Calculated properties

At the r2SCAN level, the (012) surface of ZnSiAsP (space group I212121) shows a γ_surf of 0.89 J m⁻².